At the r2SCAN-D4//PBE0-D3(BJ) level, the gas-phase reaction P(SiH3)3 → P(SiH3)2 + SiH3 shows a bond dissociation enthalpy at 298 K of 289.5 kJ/mol. According to PBE0-D3(BJ), the gas-phase reaction Sb(CF3)Cl2 → SbCl2 + CF3 has a bond dissociation enthalpy at 298 K of 206.2 kJ/mol and a reaction entropy at 298 K and 1 bar of 175 J/(mol K). According to ωB97M-V//PBE0-D3(BJ), the gas-phase reaction GaCl(OiPr)2 → GaCl(OiPr) + OiPr (remark: not checked against measurements) has a bond dissociation enthalpy at 298 K of 366.0 kJ/mol, a Gibbs energy of reaction at 298 K and 1 bar of 309 kJ/mol, a Gibbs energy of reaction at 500 K and 1 bar of 268 kJ/mol and a Gibbs energy of reaction at 700 K and 1 bar of 227 kJ/mol. At the ωB97M(2)//PBE0-D3(BJ) level, the gas-phase reaction YCl3(thf) → YCl3 + THF (thf: tetrahydrofuran) (remark: not checked against measurements) shows a bond dissociation enthalpy at 298 K of 154.5 kJ/mol. At the ωB97M-V//PBE0-D3(BJ) level, the gas-phase reaction SnF4(thf) → SnF4 + THF (thf: tetrahydrofuran) (remark: not checked against measurements) shows a bond dissociation enthalpy at 298 K of 101.7 kJ/mol, a Gibbs energy of reaction at 298 K and 1 bar of 56 kJ/mol, a Gibbs energy of reaction at 500 K and 1 bar of 23 kJ/mol and a Gibbs energy of reaction at 700 K and 1 bar of -9 kJ/mol. According to CCSD(T)//PBE0-D3(BJ), the gas-phase reaction As(SiH3)Cl2 → AsCl2 + SiH3 has a bond dissociation enthalpy at 298 K of 236.8 kJ/mol. At the ωB97M(2)//PBE0-D3(BJ) level, the gas-phase reaction WO(NEtMe)4 → WO(NEtMe)3 + NEtMe (remark: not checked against measurements) shows a bond dissociation enthalpy at 298 K of 256.0 kJ/mol. At the r2SCAN-D4//PBE0-D3(BJ) level, the gas-phase reaction Co(acac)(C4H6) → Co(C4H6) + acac (C4H6: butadiene, acac: acetylacetonato) (remark: not checked against measurements; a ground state's spin is unsure) shows a bond dissociation enthalpy at 298 K of 436.9 kJ/mol. According to ωB97M-V//PBE0-D3(BJ), the gas-phase reaction Cu(nacnac)(PH3) → Cu(nacnac) + PH3 (nacnac: N,N'-dimethyl-2,4-pentanediiminato) (remark: this method missed its lab check) has a bond dissociation enthalpy at 298 K of 101.0 kJ/mol, a Gibbs energy of reaction at 298 K and 1 bar of 63 kJ/mol, a Gibbs energy of reaction at 500 K and 1 bar of 35 kJ/mol and a Gibbs energy of reaction at 700 K and 1 bar of 7 kJ/mol. According to PBE0-D3(BJ), the gas-phase reaction AlF3(OMe2) → AlF3 + Me2O (remark: this method missed its lab check) has a bond dissociation enthalpy at 298 K of 143.4 kJ/mol and a reaction entropy at 298 K and 1 bar of 145 J/(mol K). According to ωB97M(2)//PBE0-D3(BJ), the gas-phase reaction TiCl3(NEt2) → TiCl3 + NEt2 (remark: not checked against measurements) has a bond dissociation enthalpy at 298 K of 317.0 kJ/mol. At the ωB97M-V//PBE0-D3(BJ) level, the gas-phase reaction V(NH2)4 → V(NH2)3 + NH2 (remark: not checked against measurements) shows a bond dissociation enthalpy at 298 K of 310.4 kJ/mol, a Gibbs energy of reaction at 298 K and 1 bar of 255 kJ/mol, a Gibbs energy of reaction at 500 K and 1 bar of 218 kJ/mol and a Gibbs energy of reaction at 700 K and 1 bar of 182 kJ/mol. According to ωB97M-V//PBE0-D3(BJ), the gas-phase reaction Pb(NMe2) → Pb + NMe2 (remark: not checked against measurements; spin-orbit coupling is treated only roughly) has a bond dissociation enthalpy at 298 K of 134.9 kJ/mol, a Gibbs energy of reaction at 298 K and 1 bar of 99 kJ/mol, a Gibbs energy of reaction at 500 K and 1 bar of 75 kJ/mol and a Gibbs energy of reaction at 700 K and 1 bar of 51 kJ/mol. At the r2SCAN-D4//PBE0-D3(BJ) level, the gas-phase reaction Hf(NMe2)3(iPr-amd) → Hf(NMe2)3 + iPr-amd (iPr-amd: N,N'-diisopropylacetamidinato) (remark: not checked against measurements) shows a bond dissociation enthalpy at 298 K of 446.9 kJ/mol. At the ωB97M(2)//PBE0-D3(BJ) level, the gas-phase reaction TiCp(OtBu)3 → TiCp(OtBu)2 + OtBu (remark: not checked against measurements) shows a bond dissociation enthalpy at 298 K of 365.2 kJ/mol. According to ωB97M(2)//PBE0-D3(BJ), the gas-phase reaction InH3(OH2) → InH3 + H2O (remark: this method missed its lab check) has a bond dissociation enthalpy at 298 K of 44.6 kJ/mol.